DFT results

W(110) (clean surface), inhibitor layer of benzenethiol (bound by PhSH → C6H5* + S* + ½ H2), 1.48 nm² surface unit cell, packing density 0.7 molecules/nm² by r²SCAN+rVV10 (remark: the first product reacted further; this form may be reached only by further steps) → average C-W bond length to the surface 2.36 Å, mean Bader (QTAIM) charge of a molecule's largest adsorbed fragment -1.24 e, change in the surface-normal dipole moment per cell compared with the uninhibited surface, positive if its positive end is on the vacuum side 0.40 e Å